{"formula": "transition state for acid hydrolysis of the Sc-O bond of ScCl₂(H₂O)-OSc(OH)₂(H₂O) (a Sc₂O₃ cluster model) by H₃O⁺ in water", "case": "3 further explicit waters, etchant at 1 mol/L, hydrolysis; at this point: Sc-O breaks", "xc": "B3LYP-D4/C-PCM", "Sc–O(leaving group) distance [Å]": 3.109, "imag. freq. (abs. value) [cm⁻¹]": 80}
{"formula": "first transition state in the aqueous cleavage of the Sc-O bond of Sc(OH)2(H2O)-OSi(OH)3 (a cluster model of a silicate of Sc) by HF2⁻", "case": "3 further explicit waters, etchant at 1 mol/L, a path on which the metal first binds the new group; at this point: Sc-F forms", "xc": "B3LYP-D4/C-PCM", "Sc–O(leaving group) distance [Å]": 1.997, "imag. freq. (abs. value) [cm⁻¹]": 109, "internuclear distance of the nascent Sc–F bond [Å]": 2.604, "entering group–reaction centre–leaving group angle [°]": 81}
{"formula": "the fourth transition state in the aqueous cleavage of the Sc-O bond of Sc(OH)2(H2O)-OSi(OH)3 (a cluster model of a silicate of Sc) by H2O2 (keeping its O-O bond)", "case": "3 further explicit waters, etchant at 1 mol/L, a path on which the metal first binds the new group; at this point: Sc-O breaks", "xc": "B3LYP-D4/C-PCM", "Sc–O(leaving group) distance [Å]": 3.005, "imag. freq. (abs. value) [cm⁻¹]": 59}